At the optPBE-vdW level, a Mo dopant on a Nb site in hafnium niobium carbide (Hf4NbC4) (I4/m) (1 of 4 replaced) (remark: doubtful: it includes the strain energy of another functional's geometry) shows a substitution energy of 0.75 eV.
According to vdW-DF3-opt1, Cu substituting for Si in hexagonal WSi2 (P6222) (1 in 18) (remark: doubtful: it includes the strain energy of another functional's geometry) has a substitution energy of -0.06 eV.
According to r²SCAN+SOC, a Cd dopant on an In site in intermetallic PtIn2 (Fm-3m) (1 of 16 replaced) has a substitution energy of 0.39 eV.
According to HSE, Ti substituting for Mo in SrMo6Se8 (R-3) (1 in 12) (remark: doubtful: it includes the strain energy of another functional's geometry) has a substitution energy of -1.52 eV.
According to HSE, a Ge dopant on a Sn site (8-fold site) in intermetallic In5Ga2Sn4 (C2/m) (1 of 12 replaced) has a substitution energy of 0.30 eV.
At the HSE level, an Ag dopant on a Pd site (7-fold site) in intermetallic Sr3PtPd8 (C2/m) (1 of 24 replaced) shows a substitution energy of 0.23 eV.
At the HSE level, an In dopant on a Mg site in intermetallic Mg2YPt9 (P4/mmm) (1 of 4 replaced) shows a substitution energy of 0.60 eV.
According to r²SCAN+SOC, a Sb dopant on a Pb site in intermetallic Hf5CuPb3 (P63/mcm) (1 of 12 replaced) (remark: doubtful: it includes the strain energy of another functional's geometry) has a substitution energy of -1.12 eV.
According to MS-PBEl, Ir substituting for Al in Co2AlSi2 (P-3m1) (1 in 6) (remark: doubtful: it includes the strain energy of another functional's geometry) has a substitution energy of 2.14 eV.
At the DFT-LDA level, a Se dopant on an O site in La2OS2 (Ibam) (1 of 6 replaced) (remark: doubtful: it includes the strain energy of another functional's geometry) shows a substitution energy of 5.63 eV.
According to mBEEF, a vanadium dopant on a Hf site in intermetallic HfIrCuAl (F-43m) (1 of 8 replaced) has a substitution energy of 0.81 eV.
According to r²SCAN, a Zn dopant on a Ni site in intermetallic MoPtNi4 (F-43m) (1 of 16 replaced) has a substitution energy of -0.10 eV.
According to r²SCAN, a Ni dopant on a Ge site in magnesium copper aluminum germanide (Mg3CuAl3Ge2) (P31m) (1 of 6 replaced) has a substitution energy of -0.21 eV.
At the GGA-PBEsol level, a Si dopant on an Al site in YAlGeO5 (Pbam) (1 of 4 replaced) shows a substitution energy of 2.76 eV.
According to SevenNet-l3i5 (machine-learned potential), a Mg dopant on an In site (site 2 of 4) in In4Al4P3As5 (Cm) (1 of 8 replaced) has a substitution energy of -0.71 eV.
At the r²SCAN+D3(BJ) level, an As dopant on a S site (next to 3 Bi) in Bi3SbS3Te3 (Cm) (1 of 9 replaced) (remark: doubtful) shows a substitution energy of 1.24 eV.